DFT results

We ran HSE06 on MnH₁₀C₈O₁₂ (space group P-1, No. 2) and found that its size of the largest magnetic moment inside any manganese atomic sphere is 4.28 μ_B. When FrBa<sub>2</sub>Cr<sub>2</sub>F<sub>11</sub> (space group I4/mmm) is calculated with HSE06, the size of the largest magnetic moment inside any chromium atomic sphere is 2.41 μ_B. When CaCo4O8 (space group C2/m) is calculated with HSE06, the size of the largest magnetic moment inside any cobalt atomic sphere is 1.02 μ_B. When K3Ce2MgS6 (space group C2/m) is calculated with HSE06, the size of the largest magnetic moment inside any cerium atomic sphere is 0.63 μ_B. When Sr2UZrO6 (space group P21/c) is calculated with HSE06, the size of the largest magnetic moment inside any uranium atomic sphere is 1.66 μ_B. When Cu<sub>7</sub>Mn<sub>11</sub>O<sub>24</sub> (space group P1) is calculated with HSE06, the size of the largest magnetic moment inside any manganese atomic sphere is 3.41 μ_B, the size of the largest magnetic moment inside any copper atomic sphere is 0.73 μ_B and the size of the largest magnetic moment inside any oxygen atomic sphere is 0.13 μ_B. We ran HSE06 on Ba<sub>4</sub>PtSBr<sub>2</sub> (space group P2/m) and found that its size of the largest magnetic moment inside any barium atomic sphere is 0.10 μ_B. We ran HSE06 on KZrVF<sub>7</sub> (space group Pnna) and found that its size of the largest magnetic moment inside any vanadium atomic sphere is 2.29 μ_B.